Compound & Space group & System & Method & Remark & Result \\
\hline
a-In–Ga–Zn–O with cation ratio In:Ga:Zn = 3:1:2 & - & Ga atom (neighbours O at 1.87, 1.90, 1.93, 1.95 and 2.11 Å; nearest metal Zn at 3.03 Å), pristine, quenched model 1 & HSE06 ΔSCF on r2SCAN geometries & not checked against measurements; a learned potential made the glass & Ga 2p core-level shift (CLS) from the mean Ga binding energy in the pristine film -0.23 eV \\
amorphous SiO2 with 4.1 OH per nm² & - & reaction O-H* + Ru(C6H6)(chd) → O-Ru(C6H6)(chd·H)* (Ru(C6H6)(chd) = (benzene)(1,3-cyclohexadiene)ruthenium) at a full inhibitor layer of bis(dimethylamino)dimethylsilane (bound by SiMe2(NMe2)2 + H* → SiC4H12N* + C2H7N; 2.1 per nm²), less one molecule per cell,, 1.45 nm² cell, gas at 10 Pa & transition-state theory on r2SCAN+rVV10 & not checked against measurements; from a constrained structure, not a true saddle; one patch of a glass that a learned potential made; the product can fall back, so it assumes a further step that takes 1 s; the reference layer relaxed to a lower form; the slab has a lower form; with estimated vibrations & log10(net TOF / s⁻¹) at 150 °C, without competing reactions -15.1; log10(net TOF / s⁻¹) at 250 °C, without competing reactions -13.1; log10(net TOF / s⁻¹) at 350 °C, without competing reactions -13.3 \\
a-Al$_2$O$_3$ (7.2 OH/nm²) & - & bis(cyclopentadienyl)dihydridomolybdenum adsorbed on a full inhibitor layer of aniline (bound by aniline + OH* → C6H6N* + H2O; 4.5 per nm²), surface cell area 1.11 nm² & transition-state theory on r2SCAN+rVV10 & not checked against measurements; one patch of a glass that a learned potential made; the slab has a lower form; with estimated vibrations & log10 of the molecular desorption rate constant in s⁻¹ at 150 °C 12.4 \\
otherwise clean Si(001)-2×1 with an in-plane strain of −3.0% & - & reaction SiH2* → SiH* + H* (decomposition of an adsorbed fragment; the group's H moves to a surface Si atom that is bonded to its site) bridging neighbouring atoms of two dimers in one row (Si and Si), 2.22 nm² supercell & transition-state theory on HSE06-D3(BJ)//r2SCAN+rVV10 & r2SCAN+rVV10 missed its lab check on barriers; a spin crossing wasn't calculated; a state with two lone dangling bonds may have a lower, spin-polarized form & log₁₀ of the first-order rate constant for barrier crossing at 400 °C, in s⁻¹ 5.5; log₁₀ of the first-order rate constant for barrier crossing at 600 °C, in s⁻¹ 7.2; log₁₀ of the first-order rate constant for barrier crossing at 800 °C, in s⁻¹ 8.3; log₁₀ of the first-order rate constant for barrier crossing at 1000 °C, in s⁻¹ 9.1 \\
a-HfO$_2$ (6.7 OH/nm²) & - & Al atom (bonded to 3 C, and to O of the surface) of intact adsorbed AlMe3, at a coverage of 0.84/nm² & PBEsol ΔSCF on r2SCAN+rVV10 geometries & not checked against measurements; one small patch, and a learned potential made the glass; a bond of the surface opens & binding-energy shift ΔE$_B$ of the Al 2p3/2 level relative to Al with 3 C neighbors in gaseous Me3Al -2.26 eV \\
Ti$_3$B$_4$ & Immm, No. 71 & relaxed using the r2SCAN functional, a the shortest axis and c the longest & PBEsol + Boltzmann transport with a constant mean free path & the same calculation in r2SCAN missed its lab check; so anisotropic that a polycrystal's value can lie far from the mean & ordinary Hall coefficient R$_0$ at 295 K in a weak field parallel to a (negative for electron-like carriers) 2.79 ×10⁻¹⁰ m³/C; ordinary R$_H$ at 295 K (H ∥ b, low-field limit, negative if electron-like) 0.890 ×10⁻¹⁰ m³/C; weak-field ordinary Hall constant at 295 K for a c-axis field (positive if hole-like) -0.343 ×10⁻¹⁰ m³/C; ordinary Hall coefficient R$_0$ in the weak-field limit at 295 K, averaged over directions (negative for electron-like carriers) 1.11 ×10⁻¹⁰ m³/C \\
amorphous In-Ga oxide (In:Ga = 1:5) & - & H atom (neighbours Ga at 1.65 Å (which has 4 O), In at 2.04 Å (5 O); nearest O at 2.53 and 2.54 Å) at an O vacancy holding one H (charge 0; as H on metal; the missing O was bonded to 1 In and 3 Ga; nearest metals Ga at 1.9 Å, Ga at 2.1 Å, In at 2.3 Å, Ga at 2.3 Å and In at 3.5 Å) & DFT-r2SCAN & a learned potential made the glass; it may ionize in a larger cell; this form is never the stable one in HSE06 & spin-up minus spin-down s-electron count in the atomic PAW sphere 0.014 electrons \\
trigonal Te & - & boron interstitial, growth conditions chosen to minimise the dopant's formation energy, B chemical potential 0 eV referenced to the element & r2SCAN+rVV10 with HSE06 band edges & an unsure finite-size correction; a lower state may be missing; the defect may not keep this charge in a larger cell; not checked against measurements & E$_{form}$ at the VBM (q = -2) 3.81 eV \\
Nb$_2$N & P$\bar{3}$1m, No. 162 & silver substitutional on niobium & PBEsol on r2SCAN geometries & not checked against measurements & heat of solution of silver (references: bulk Ag and bulk Nb) 3.32 eV \\
outward diffusion of H at the Co/Si-terminated CoSi2(110) surface & - & 1.2 H atoms/nm², from its most stable site up to 2.15 Å deep to that on the surface & r2SCAN+rVV10 on rescaled rev-vdW-DF2 geometries & not checked against measurements & E$_a$ (overall, without ZPE) 0.04 eV \\
amorphous In-Ga oxide (In:Ga = 1:1) & - & O atom (bonded to 2 In and 2 Ga; 3.95 Å from the defect) at an O vacancy (charge +2; the missing O was bonded to 1 In and 2 Ga; nearest metals In at 2.1 Å, Ga at 2.2 Å, Ga at 2.3 Å, Ga at 2.7 Å and Ga at 3.2 Å) & DFT-r2SCAN & not checked against measurements; a learned potential made the glass; includes a lasting rearrangement of the glass; without the cell's charged background, about 0.2 eV higher per unit of positive charge; with the core hole its sign may differ & initial-state O 1s core-level shift (CLS) from the mean O binding energy in the defect-free film 0.54 eV; defect-induced initial-state shift in the O 1s binding energy of the same atom 0.49 eV \\
the reaction CCHC* → CCC* + H* on Al-terminated Al3Ta(110) & - & - & RPBE//rev-vdW-DF2 & not checked against measurements & ΔE$_r$ (each adsorbed species calculated separately) 0.11 eV \\
β-Ga$_2$O$_3$:Sc (C2/m) with [Sc] = 3.2×10²¹ cm⁻³ (8.33% of the Ga sites) & - & periodic neutral impurity centers, 6 O in the first coordination shell, pristine r2SCAN lattice vectors, non-SOC calculation & TASK on r2SCAN geometries & not checked against measurements & v$_{doped}$/v$_{undoped}$ (conduction band velocity, supercell folding corrected, at the filling level for one electron per dopant) 0.93; retained spectral weight (unfolded conduction band, at the level for 1 electron/dopant) 88 %; Sc character of the CB (at E$_F$ for 1 e⁻ per dopant) 5.9 %; projected weight of the undoped conduction band on the atom to be replaced, at the level one electron per dopant would reach 4.1 % \\
adsorbed Si$_2$H$_6$ on Si-terminated NbSi$_2$(10$\bar{1}$2) & - & - & rev-vdW-DF2 & some starts fell apart, so it may be short-lived & shortest Si(adsorbate)–Si(surface) bond length 2.67 angstrom; d(Si_ads–Nb_surf), shortest 2.69 angstrom; d(H_ads–Nb_surf), shortest 1.89 angstrom; max. Si-H bond length (adsorbate) 1.77 angstrom; length of the Si–Si bond in the adsorbed state 2.38 angstrom \\
bare Ru(0001) & - & reaction HfCp(NMe2)3 → C11H22HfN3* + H* (by C-H scission; HfCp(NMe2)3 = (cyclopentadienyl)tris(dimethylamido)hafnium) at a full inhibitor layer of methanesulfonic acid (bound by MeSO3H → CH3SO3* + ½ H2; 5.7 per nm²), less one molecule per cell,, 1.57 nm² cell & r2SCAN+rVV10 & not checked against measurements; the inhibitors move aside, over an unknown barrier & transition-state energy referenced to the reactants at infinite separation 0.57 eV; activation energy from the adsorbed state 1.28 eV; E$_{TS}$(inhibited) − E$_{TS}$(uninhibited), each at its best site 3.62 eV \\
Cu & Fm$\bar{3}$m, No. 225 & surface step with line direction [010] on the (100) plane, non-reconstructed (701) vicinal slab, 1 ML step height, 12.5 Å terrace width & DFT-PBEsol & - & E$_{step}$(unrelaxed) − E$_{step}$(relaxed) per step period 58 meV; additional missing neighbours per period along the step compared with the terraces (within 3.03 Å) 2; repeat distance along the step 3.57 angstrom; ledge height 1.78 angstrom \\